Calculated properties

[r2SCAN+rVV10//rev-vdW-DF2] CH2OH adsorbed on Mo(321) precovered with 1.8 acac per nm², 1.67 nm² cell, acac: acetylacetonate (remark: the same calculation in rev-vdW-DF2 missed its lab check on clean surfaces; the layer has a lower arrangement that the search missed; the clean surface's cell may differ in width): shift in adsorption energy vs. the clean surface (positive if weaker) = 0.07 eV
[HISS] H interstitial near the SiO2/GaN(1-100) interface, z = 3.3 Å into a-SiO2 (z = 0 at interface 1), nearest bonded atoms 1 O at q = +1 and 1 Si at q = -1 (remark: one site in one model; its depth differs with its charge; the same calculation in HSE06 missed its lab check): effective correlation energy U_eff at charge state 0 = -3.21 eV
[r²SCAN] amorphous In-Zn oxide (In:Zn = 2:1), In atom (bonded to 5 O; 3.91 Å from the defect) at two interstitial H from a split H2 (charge 0; as one H on metal and a hydroxyl; the metals nearest to either H are Zn at 1.7 Å, In at 2.1 Å, In at 2.6 Å, In at 2.8 Å and In at 2.9 Å) (remark: such values missed their lab check, which had only other elements; a learned potential made the glass; the sign means little, as η is near 1): nuclear quadrupole interaction constant C_Q(¹¹⁵In) = 172 MHz, EFG asymmetry parameter η = 1
[PBEsol + non-self-consistent spin-orbit coupling on rescaled r2SCAN geometries] Al3Ir (space group P63/mmc) (remark: not checked against measurements): area-normalised bulk conductance in the ballistic limit ([10-10] direction, 300 K) = 0.261 ×10¹⁵ S/m²
[r²SCAN] Ni interstitial in a-ZrSiO4, charge state +1, averaged over the lowest-energy site in each cell (remark: a learned potential made the glass): Bader partial charge of nickel = 0.81 e, total spin moment M_tot = 1 μ_B
[PBEsol at r2SCAN's lattice] GaN, Li(Ga)-P(N) associate, charge -2, C3v symmetry, local vibrational mode: the highest of 7, mostly of atoms other than the defect's Li (remark: may lie within the host's longitudinal optical band): harmonic frequency = 749 cm-1
[r2SCAN+rVV10] 6-fold site of α-AlF3(01-12), reaction Al* + CO(g) → Al(CO)* at a top Al atom (originally bonded to 6 F), 1.92 nm^2 surface supercell (remark: not checked against measurements; a state may be metastable): energy change on ligand uptake = -0.42 eV
[rev-vdW-DF2] reaction Rh(EtCp)(cod)* → Rh(cyclo[CH2CH2CHCHCH2CHCHCH])(EtCp)* + H* on Rh(211), cod: 1,5-cyclooctadiene (remark: this method missed its lab check; an adsorbate's ring lies on the surface, and has nearly left its metal): E_a from the adsorbed reactant = 0.49 eV
[r²SCAN] cubic Y2O3 (space group Ia-3, cubic), N(O)-Si(Y) associate, charge +3, C1 symmetry, local vibrational mode: the 5th highest of 5, shared by the defect's Si and N (remark: its lab check passed, but had no case like this): isotopic shift in harmonic frequency on replacing the defect's ¹⁴N with ¹⁵N = -16.1 cm-1, Δω_harm (²⁸Si→³⁰Si at defect Si) = -4.2 cm-1
[r2SCAN+rVV10] amorphous phase of CaMgSi2O6, one N2 molecule, at one cell's bottleneck, in a ring of 1 Ca, 1 Mg, 4 Si and 6 O atoms, centred 1.71 Å from the nearest atom of the undisturbed glass, closest contact N to Ca 2.47 Å, at the transition state (remark: a learned potential made the glass; bonds of the glass change): highest harmonic frequency of the guest (host atoms fixed) = 2450 cm-1, ω_harm of the guest (2nd highest mode, fixed host) = 340 cm-1, 3rd largest harmonic wavenumber of the guest species with the host immobilized = 290 cm-1, 4th largest harmonic wavenumber of the guest species with the host immobilized = 220 cm-1, 5th largest harmonic wavenumber of the guest species with the host immobilized = 150 cm-1
[rev-vdW-DF2] β-phase Si3N4 (0001) surface with areal densities of 6.0 NH2/nm² and 6.0 NH/nm², band of the scissor of NH2 bonded to Hf (one mode per cell) at the reacting site before the step N-Hf(NH2)(NEtMe)2* + NH3 → N-Hf(NH2)2(NEtMe)* + HNEtMe (earlier: Hf(NEtMe)4 binds at N-H and loses NEtMe as HNEtMe, then NH3 replaces the grafted group's NEtMe with NH2, releasing HNEtMe), supercell cross-section 1.5 nm² (remark: such values missed their lab check in r2SCAN+rVV10): harmonic vibrational frequency = 1505 cm-1
[PBEsol ΔSCF on r2SCAN+rVV10 geometries] clean c-TaN(100) with a distorted structure, N atom (bonded to 2 C and Sn; N-C 1.45 Å, N-Sn 2.07 Å) of intact adsorbed Sn(NMe2)4, adsorbed at an areal density of 0.65/nm² (remark: not checked against measurements; the thin slab distorts; the surface is metastable, as it has a lower form; the slab is probably too thin, so it may be 0.4 eV off; at best metastable, as a reacted form is lower; the hole is probably overscreened in this small cell; a charge-transfer final state, so the main line may lie higher): vacuum-referenced N 1s binding-energy shift (using the adsorbate-free surface work function) relative to N bonded to 2 C and Sn in gaseous Sn(NMe2)4 = -1.19 eV